DFT results

When germanium on the carbon site (GeC) in ZrC (zirconium monocarbide) (Fm-3m) (rich limits set by the pure elements or spontaneous vacancies, ignoring other compounds) is calculated with PBEsol on r2SCAN geometries (remark: not checked against measurements), the Ge impurity formation energy in the Zr-rich limit, referenced to bulk Ge is 1.53 eV and the Ge impurity formation energy in the C-rich limit, referenced to bulk Ge is 2.50 eV.
When an extra Mo atom in borophosphosilicate glass at a 3:2:14 ratio of B to P to Si (charge 0, mean over cells' lowest sites) is calculated with r2SCAN+rVV10 on r2SCAN geometries (remark: not checked against measurements; the glass is a bond-switching model), the heat of solution relative to bulk Mo is 2.72 eV and the dissolution energy with respect to a free Mo atom is -3.26 eV.
We ran r²SCAN on interstitially incorporated Au in amorphous Si2N2O (charge -1, Fermi level at mid-gap, mean over cells' lowest sites) (remark: not checked against measurements; a learned potential made the glass) and found that its heat of solution relative to bulk Au is 1.61 eV and its dissolution energy with respect to a free Au atom is -1.82 eV.
We ran RPBE on rescaled r2SCAN geometries on the bound B–vacancy pair, with the vacancy on the Ti site, in TiAlN2 (I41/amd) (B next to 3 N, one Al atom moved from its own site to a site of Ti, including the vacancy's formation, B taken from B2H6 with release of H2, removed Ti referred to the pure element) (remark: not checked against measurements) and found that its solution energy without ZPE correction is 3.68 eV and its dissolution energy with r2SCAN zero-point correction is 3.40 eV.
When lanthanum on the tantalum site (LaTa) in Ta2N (ditantalum nitride) (P-31m) (rich limits set by the pure elements or spontaneous vacancies, ignoring other compounds) is calculated with PBEsol on r2SCAN geometries (remark: not checked against measurements), the La impurity formation energy in the Ta-rich limit, referenced to bulk La is 2.99 eV and the La impurity formation energy in the N-rich limit, referenced to bulk La is 1.41 eV.
We ran optB86b-vdW on r2SCAN geometries on Ag on Nb's site in NbN (P-6m2) (remark: not checked against measurements) and found that its solution energy of Ag relative to bulk Ag and bulk Nb is 4.94 eV.
When Br trapped at a vacancy of Ti in TiAl (P4/mmm) (Br next to 4 Ti and 8 Al, including the vacancy's formation, Br taken from Br2 gas, removed Ti referred to the pure element) is calculated with r2SCAN+rVV10 on rescaled r2SCAN geometries (remark: not checked against measurements; run without spin, though r2SCAN would give the crystal moments), the solution energy without ZPE correction is 2.11 eV and the dissolution energy with r2SCAN zero-point correction is 2.13 eV.
We ran RPBE on r2SCAN geometries on scandium on the niobium site (ScNb) in Nb4N3 (I4/mmm) (the lowest of the inequivalent sites, rich limits set by the pure elements or spontaneous vacancies, ignoring other compounds) (remark: not checked against measurements) and found that its Sc impurity formation energy in the Nb-rich limit, referenced to bulk Sc is -1.59 eV and its Sc impurity formation energy in the N-rich limit, referenced to bulk Sc is -2.96 eV.
When iridium on the vanadium site (Ir_{V}) in VN (vanadium mononitride) (P-6m2) is calculated with r²SCAN (remark: not checked against measurements), the solution energy of Ir relative to bulk Ir and bulk V is 5.35 eV.
We ran r²SCAN on interstitial Ni in Ti2AlC (P63/mmc) (remark: not checked against measurements) and found that its heat of solution of Ni from bulk nickel is -0.03 eV.
We ran PBEsol on r2SCAN geometries on potassium on the tantalum site (KTa) in Ta2C (tantalum hemicarbide) (P-3m1) (remark: not checked against measurements) and found that its solution energy of K relative to bulk K and bulk Ta is 7.62 eV.
We ran r2SCAN+rVV10 on r2SCAN geometries on an extra Ir atom in amorphous La2Hf2O7 (charge +2, Fermi level at mid-gap, mean over cells' lowest sites) (remark: not checked against measurements; a learned potential made the glass; the glass settled further in some cells) and found that its heat of solution relative to bulk Ir is 2.96 eV and its dissolution energy with respect to a free Ir atom is -4.62 eV.
When an extra Sn atom in amorphous Si2N2O (charge +1, Fermi level at mid-gap, mean over cells' lowest sites) is calculated with r2SCAN+rVV10 on r2SCAN geometries (remark: not checked against measurements; a learned potential made the glass; the guest binds to a flaw of the glass in some cells), the heat of solution relative to bulk Sn is 2.32 eV and the dissolution energy with respect to a free Sn atom is -1.07 eV.
We ran rev-vdW-DF2 on r2SCAN+rVV10 geometries on one triplet O2 molecule in TiSi2O6 (amorphous) (at one cell's lowest site, centred 3.2 Å from the nearest atom of the undisturbed glass, closest contact O to Ti 2.95 Å) (remark: not checked against measurements; a learned potential made the glass; bonds of the glass change; the search can miss sites where the gas takes an electron or reacts) and found that its E(host + dissolved gas) − E(host) − E(free gas) is -0.31 eV.
We ran RPBE on r2SCAN geometries on Mn on Al's site in NbAl3 (I4/mmm) (the lowest of the inequivalent sites) (remark: not checked against measurements) and found that its solution energy of Mn relative to bulk Mn and bulk Al is 0.83 eV.
When palladium on the nitrogen site (PdN) in Ti2N (dititanium nitride) (P42/mnm) (rich limits set by the pure elements or spontaneous vacancies, ignoring other compounds) is calculated with optB86b-vdW on r2SCAN geometries (remark: not checked against measurements), the Pd impurity formation energy in the Ti-rich limit, referenced to bulk Pd is 2.87 eV and the Pd impurity formation energy in the N-rich limit, referenced to bulk Pd is 7.22 eV.